DFT results

* bare monoclinic HfO2(001), ordered monolayer of the carboxylic acid C19H38O2 (R-COOH → RCOO* + H*, R = octadecyl, H* on a surface anion), 3.79 molecules per nm², 1 per cell: BEEF-vdW on rev-vdW-DF2 geometries (remark: not checked against measurements; includes a rearrangement of the surface) reaction energy per molecule (from the uncoated surface and the gas, negative if favourable) -2.84 eV